A (101) slab of tetragonal RhAu (P4/mmm) was studied in r2SCAN+rVV10, where its surface energy equals 1.69 J/m2.